PET-OMat-S (machine-learned potential) predicts that CuLiO$_4$P in No. 148 (remark: not the ground state) has a wavenumber of the lowest-lying optical phonon at the Brillouin zone centre (negative if imaginary) of -140.2 cm-1.

MEAM (force field) gives CoFe$_2$Mn in No. 12 (under uniaxial strain of -3.6% in the [100] direction) an average volume per atom of 11.5 Å^3/atom.

MACE-MPA-0 (machine-learned potential) gives FeCoB in Fmmm an E$_f$ of -0.27 eV/atom.

revTPSS predicts that γ-TiAl in P4/mmm (+1% uniaxial strain along [100]) has an average volume per atom of 15.9 Å^3/atom.